Calculated properties

Q: What does the study of a defect in HSE06 (with r²SCAN's lattice and size correction) give for Sb incorporated on the Ge sublattice in Bi2Ge3O9 (P63/m, hexagonal)?
A: The defect's donor level by HSE06, below the conduction-band bottom is 2.03 eV, the defect's acceptor level by HSE06, above the valence-band top is 2.60 eV and the defect's deepest level by HSE06, from the nearer band edge is 2.03 eV.

Task: estimate the the study of a defect in HSE06 (with r²SCAN+rVV10's lattice and size correction) result for a H interstitial in tetrafluorobenzoquinone (P21/c, monoclinic).
Answer: defect's donor level by HSE06, below the conduction-band bottom 1.85 eV, defect's deepest level by HSE06, from the nearer band edge 0.98 eV and formation energy of interstitial H⁺ at the valence-band top, from H2 gas, by HSE06 -0.82 eV

Q: What does the study of a defect in HSE06 (with r²SCAN+rVV10's lattice and size correction) give for F on As's site in Al4SbAs3 (P-43m)?
A: The defect's donor level by HSE06, below the conduction-band bottom is 0.87 eV and the defect's deepest level by HSE06, from the nearer band edge is 0.52 eV.

Task: estimate the a hydrogen-like model (on r²SCAN+rVV10's band mass) result for a H interstitial in MgHg3Se4 (P-43m, cubic) (remark: a hydrogen-like estimate).
Answer: defect's donor level by HSE06, below the conduction-band bottom 0.00 eV and defect's deepest level by HSE06, from the nearer band edge 0.00 eV